Formula	System	Theory	Remark	Result
hydroxylated m-ZrO2(-111), bridging OH coverage 4.5 nm⁻²	reaction O-H* + MoO2Br2 → O-MoO2Br* + HBr, supercell area of 1.33 nm²	rev-vdW-DF2//r2SCAN+rVV10	not checked against measurements	reaction energy with the products still adsorbed, referenced to the separated reactants -1.90 eV; reaction energy from the separated reactants to the separated products -1.55 eV; desorption energy E_des of the gas-phase product 0.35 eV
methylated a-SiO2 slab modeling SiOCH, bearing 2.8 Si-CH3 groups and 1.4 OH groups per nm²	reaction Mo(MeCp)(CO)2(NO) → Mo(MeCp)(CO)(NO)* + CO (Mo(MeCp)(CO)2(NO) = dicarbonyl(methylcyclopentadienyl)(nitrosyl)molybdenum), supercell area of 1.45 nm²	HSE06-D3(BJ)//r2SCAN+rVV10	not checked against measurements; one patch of a glass that a learned potential made; the slab may have a lower form	reaction energy from the separated reactants to the separated products 1.04 eV
chlorine-passivated Si0.5Ge0.5(100)-(2×1) surface with a single Cl on every dimer atom	reaction PCl3 → PCl2* + Cl* (opening one of the surface's Si-Ge bonds), supercell area of 1.22 nm²	rev-vdW-DF2//r2SCAN+rVV10	not checked against measurements; one random arrangement of the alloy	reaction energy with the products still adsorbed, referenced to the separated reactants 0.65 eV
clean Ru(0001) surface	reaction AlMe3 → C3H8Al* + H* (by C-H scission; AlMe3 = trimethylaluminium) at a full inhibitor layer of acetic acid (bound by AcOH → C2H3O2* + ½ H2; 7.6 per nm²), less one molecule per cell,, supercell area of 1.57 nm²	optB88-vdW//r2SCAN+rVV10	not checked against measurements; the inhibitors move aside, over an unknown barrier	reaction energy with the products still adsorbed, referenced to the separated reactants -0.82 eV
*SiH2Cl → *SiHCl + *H over Ir(111)	-	RPBE//rev-vdW-DF2	not checked against measurements	reaction energy for separately adsorbed reactants and products -0.87 eV
SiF3I_ad → SiF2I_ad + F_ad on PtSi (011) (Si-terminated, axes b < a < c)	-	optB88-vdW//rev-vdW-DF2	not checked against measurements	reaction energy for separately adsorbed reactants and products -1.15 eV
the reaction cyclo[CH2CH2CH2CH2CH2]* → cyclo[CH2CH2CH2CH2CH]* + H* on Si-terminated C49-TiSi2(021) (axes a < c < b)	-	RPBE//rev-vdW-DF2	not checked against measurements	reaction energy for separately adsorbed reactants and products -0.03 eV
the reaction TiF2* + H* → TiF* + HF* on Al-terminated γ-TiAl(110)	-	RPBE//rev-vdW-DF2	this method puts whole depositions too far uphill; may include the slab's own magnetism	reaction energy for separately adsorbed reactants and products 2.18 eV
amorphous WO3 with 4.1 OH per nm² (a model of tungsten's native oxide)	reaction [C4H10O3P]* + Ru(tmm)(CO)3 → [C4H10O3P]Ru(tmm)(CO)2* + CO (Ru(tmm)(CO)3 = tricarbonyl(trimethylenemethane)ruthenium) at a full inhibitor layer of butylphosphonic acid (bound by BuPO3H2 + OH* → PC4H10O3* + H2O; 1.4 per nm²), 1.46 nm² cell	HSE06-D3(BJ)//r2SCAN+rVV10	not checked against measurements; a structure isn't fully relaxed; its electronic state is in doubt; may be too low, as electrons probably enter the slab's coarsely sampled conduction band; one patch of a glass that a learned potential made	reaction energy from the separated reactants to the separated products 1.30 eV
elementary step CHOH* + * → CH* + OH* on Si-terminated CoSi2(111)	-	r2SCAN+rVV10//rev-vdW-DF2	not checked against measurements	reaction energy for separately adsorbed reactants and products -0.53 eV
*Rh(CH3)Cl2 + *H → *RhCl2 + *CH4 on Rh(111)	-	rev-vdW-DF2	this method puts whole depositions too far uphill	reaction energy for separately adsorbed reactants and products -0.15 eV
trigonally bonded (sp²) a-BN	reaction B-N + NH3 → B-NH2 + H-N of one molecule with one B-N bond, one bond chosen as representative, 1.5 Å long, coordination 3 N at the attacked B and 3 B at the leaving N, angles to the bond at that N 114° and 115°	r2SCAN+rVV10	this method missed its lab check on reaction energies; the glass is a bond-switching model; other bonds change too	reaction energy ΔE referenced to the isolated molecule and the bare glass, negative if favorable -0.67 eV
reaction cyclo[C(CF3)CHC(CF3)OSiHO]* → SiHOC(CF3)(CHC(CF3)(O))* on Cu(111)	-	RPBE//rev-vdW-DF2	not checked against measurements	reaction energy for separately adsorbed reactants and products 1.25 eV
OH-covered a-InGaZnO4 with 6.9 OH nm⁻²	reaction O-AlMeCl* + H2O → O-AlCl(OH)* + CH4 (co-reactant's ligand exchange; following O-H* + AlMe2Cl → O-AlMeCl* + CH4; the grafted Al is bonded to one O and one OH of the surface), surface supercell of 1.16 nm²	RPBE//r2SCAN+rVV10	not checked against measurements; one patch of a glass that a learned potential made; other bonds change too	reaction energy from separated reactants to separated products -1.27 eV; reaction energy excluding product desorption (separated reactants to adsorbed products) -1.13 eV; desorption energy E_des (gaseous product) -0.14 eV
AlH(CH3)2Cl* → AlH(CH3)Cl* + CH3* on Al/Ir-terminated IrAl(110)	-	optB88-vdW//rev-vdW-DF2	this method puts whole depositions too far uphill; a bond is so stretched that an adsorbate may be little more than its pieces	reaction energy for separately adsorbed reactants and products -0.38 eV
the reaction CoO(acac)* → CoO* + acac* on Co(0001)	acac: acetylacetonate	r2SCAN+rVV10//rev-vdW-DF2	this method puts whole depositions too far uphill	reaction energy for separately adsorbed reactants and products 0.21 eV
the reaction CH2N* → CH2* + N* on Si-terminated tetragonal WSi2(112)	-	r2SCAN+rVV10//rev-vdW-DF2	not checked against measurements; the surface itself rearranges	reaction energy for separately adsorbed reactants and products -0.52 eV
otherwise H-covered Si(001)-2×1 with rebonded SB steps	reaction Cl* + H* → HCl(g) (recombinative desorption) at the two atoms of the upper terrace's last dimer (Si-Cl and Si-H), 4.73 nm² cell	r2SCAN+rVV10	not checked against measurements; a bare dimer is flat rather than buckled in some state	ΔE to the non-interacting products (reaction energy) 2.94 eV; ΔE_rxn (adsorbed products, before desorption) 2.69 eV; desorption energy E_des (gaseous product) 0.25 eV
surface dissociation step OSiO* + * → SiO* + O* on Al/Rh-terminated RhAl(110)	-	RPBE//rev-vdW-DF2	not checked against measurements	reaction energy for separately adsorbed reactants and products 0.64 eV
the reaction CH3C(CH3)N* → CH3C(CH2)N* + H* on Al/Ni-terminated NiAl(110)	-	r2SCAN+rVV10//rev-vdW-DF2	not checked against measurements	reaction energy for separately adsorbed reactants and products 0.25 eV
*Al(CH3)3Br → *Al(CH3)3 + *Br over W(110)	-	optB88-vdW//rev-vdW-DF2	this method puts whole depositions too far uphill; a bond is so stretched that an adsorbate may be little more than its pieces	reaction energy for separately adsorbed reactants and products 0.05 eV
amorphous SiOCN with 11% H (modelled as Si40O40N18C10H14)	reaction Si-C + HF → Si-F + H-C of one molecule with one Si-C bond, at one 1.88 Å bond picked as typical, with the attacked Si bonded to 2 O, 1 N and 1 C, and the leaving C to 2 H and 2 Si at angles of 106°, 106° and 129° to the bond	PBE0-D3(BJ) on r2SCAN+rVV10 geometries	the same calculation in r2SCAN+rVV10 missed its lab check on reaction energies; the glass is a bond-switching model	reaction energy ΔE referenced to the isolated molecule and the bare glass, negative if favorable -0.36 eV
amorphous Al2O3 film surface with an areal OH density of 7.2/nm²	reaction O-H* + MoO2Br2 → O-MoOBr2(OH)*, supercell area of 1.11 nm²	ωB97M-V//r2SCAN+rVV10	not checked against measurements; one patch of a glass that a learned potential made; the slab has a lower form	reaction energy with the products still adsorbed, referenced to the separated reactants -0.99 eV
hydroxylated β-Ga2O3(010), with 5.8 terminal OH and 5.8 bridging OH per nm²	reaction O-H* + ZnCl2 → O-ZnCl* + HCl (first ligand exchange), 1.37 nm² cell	RPBE//r2SCAN+rVV10	not checked against measurements	reaction energy from separated reactants to separated products -0.01 eV; reaction energy excluding product desorption (separated reactants to adsorbed products) -0.15 eV; desorption energy E_des (gaseous product) 0.14 eV
reaction Ni(iPr-dad)2* + O* → Ni(CH3CH(CH3)NCHCHNC(CH3)CH3)(iPr-dad)* + OH* on Ni(111)	iPr-dad: 1,4-diisopropyl-1,4-diazabutadiene	optB88-vdW//rev-vdW-DF2	this method puts whole depositions too far uphill	reaction energy for separately adsorbed reactants and products -1.06 eV
otherwise H-covered Ge(001)-2×1, strained by +1.5% in its plane	reaction Cl* + H* → HCl(g) (recombinative desorption) with one atom from each of two neighbouring top atoms that aren't dimerised (GeH-Cl and GeH-H), 2.64 nm² cell	rev-vdW-DF2//r2SCAN+rVV10	not checked against measurements	ΔE to the non-interacting products (reaction energy) 0.51 eV; ΔE_rxn (adsorbed products, before desorption) 0.37 eV; desorption energy E_des (gaseous product) 0.14 eV
a-Si3N4 slab terminated by NH2 (4.3 nm⁻²) and NH (4.3 nm⁻²)	reaction RuCpEt(CO)2 → Ru(C5H5)Et(CO)* + CO (RuCpEt(CO)2 = dicarbonyl(cyclopentadienyl)(ethyl)ruthenium) at a full inhibitor layer of acetic acid (bound by AcOH + NH2* → C2H3O2* + NH3; 4.3 per nm²), supercell area of 1.16 nm²	HSE06-D3(BJ)//r2SCAN+rVV10	not checked against measurements; its edge-sharing tetrahedra may be unusually reactive; one patch of a glass that a learned potential made; the slab has a lower form	reaction energy with the products still adsorbed, referenced to the separated reactants 2.22 eV; reaction energy from the separated reactants to the separated products 2.26 eV
reaction Al(C2H5)3* + ScCp2Cl* → Al(C2H5)3Cl* + ScCp2* on Al/Sc-terminated Al3Sc(111)	-	rev-vdW-DF2	this method puts whole depositions too far uphill	reaction energy for separately adsorbed reactants and products 0.46 eV
CHCHC* decomposition to CHC* + CH* on an Ni-terminated δ-Ni2Si(100) slab with axes labelled so that b < a < c	-	r2SCAN+rVV10//rev-vdW-DF2	not checked against measurements	reaction energy for separately adsorbed reactants and products 1.21 eV
elementary step Ta(C2H5)I4* + * → TaI4* + C2H5* on Al-terminated Al3Ta(110)	-	rev-vdW-DF2	this method puts whole depositions too far uphill	reaction energy for separately adsorbed reactants and products -1.05 eV
amorphous MoO3 slab with a surface OH density of 4.1 per nm², modeling the native oxide on molybdenum	reaction O-H* + MoO2(acac)2 → O-MoO(OH)(acac)2* (MoO2(acac)2 = bis(acetylacetonato)dioxomolybdenum), supercell area of 1.46 nm²	rev-vdW-DF2//r2SCAN+rVV10	not checked against measurements; one patch of a glass that a learned potential made	reaction energy with the products still adsorbed, referenced to the separated reactants -0.50 eV
reaction MoH2Cp2* + H* → MoHCp2* + H2* on Si-terminated hexagonal MoSi2(10-11)	-	rev-vdW-DF2	this method puts whole depositions too far uphill; the surface itself rearranges	reaction energy for separately adsorbed reactants and products -0.30 eV